DFT results

zinc-blende Si0.5Ge0.5, V_Si-Ga_Si associate, an ordered alloy, charge 0, spin 1/2, about C1 symmetry, nucleus: Ge with 2 Si at 2.43 to 2.45 Å and 1 Ga at 2.56 Å, 3.63 Å from the atom with the most spin / HSE06 (remark: the isotropic part lacks core polarization) / isotropic ⁷³Ge hyperfine coupling a: -40.6 MHz / axial ⁷³Ge hyperfine coupling b (A∥ = a + 2b): -2.34 MHz
α-quartz GeO2 in P3121, Al on Ge's site, charge 0, spin 1/2, about C1 symmetry, nucleus: Ge with 4 O at 1.72 to 1.75 Å, 3.97 Å from the atom with the most spin / DD-PBE0 on HSE06 geometries (remark: HSE06, which gave the structure, may spread the hole too far; the isotropic part lacks core polarization) / isotropic ⁷³Ge hyperfine coupling a: 2.39 MHz / axial ⁷³Ge hyperfine coupling b (A∥ = a + 2b): -0.10 MHz